GaSb in #216, Ga primary knock-on atom (PKA), bonded to 4 Sb, 144-atom cell at 0 K, kicked about 3° off [111], 3° from pointing at a bonded neighbour, on a line that passes 0.1 Å from the Sb atom 2.6 Å ahead / r²SCAN molecular dynamics (remark: not checked against measurements) / stored defect energy after relaxation (14.3 eV PKA): 4.07 eV
GaP in #216, Ga primary knock-on atom (PKA), bonded to 4 P, 144-atom cell at 0 K, kicked about 3° off [-1-1-1], 68° from pointing at a bonded neighbour, on a line that passes 2.1 Å from the P atom 4.0 Å ahead, one trajectory after a recoil of 9.95 eV / PBEsol on r²SCAN geometries (remark: not checked against measurements) / excess energy of the relaxed damaged cell over the undamaged cell: 5.56 eV
MoS2, S primary knock-on atom (PKA), 2H polytype, bonded to 3 Mo, 150-atom cell at 0 K, at r2SCAN+rVV10's lattice, kicked about 3° off [10-10], 65° from pointing at a bonded neighbour, on a line that passes 1.4 Å from the Mo atom 3.7 Å ahead / r²SCAN molecular dynamics (remark: not checked against measurements) / stored defect energy after relaxation (15.7 eV PKA): 6.01 eV / stored defect energy after relaxation (17.2 eV PKA): 6.01 eV
Sb2Te3, Te primary knock-on atom (PKA), tetradymite structure, bonded to 6 Sb, 140-atom cell at 0 K, at r2SCAN+rVV10's lattice, kicked along [0.09 0.91 -1 -0.23], 41° from pointing at a bonded neighbour, on a line that passes 0.9 Å from the Te atom 4.3 Å ahead, one trajectory after a recoil of 17.2 eV / PBEsol on r²SCAN geometries (remark: not checked against measurements) / excess energy of the relaxed damaged cell over the undamaged cell: 3.19 eV